First-principles data

| formula | space group | case | method | remark | isotropic part of the ⁴⁷Ti hyperfine tensor [MHz] |
|---|---|---|---|---|---|
| hafnium dioxide (HfO₂) | Pca2₁ | Zr on the Hf site paired with Ti on the Hf site, charge -1, spin 1/2, about C1 symmetry, nucleus: Ti with 7 O at 2.03 to 2.39 Å, part of the defect and with the most spin | hybrid DFT (HSE06) | transition-metal guests' couplings missed their lab check; much of the isotropic part may be the PAW potential's error; the electron may be partly the host's own; the orbital term is left out, and may be large | 44.3 |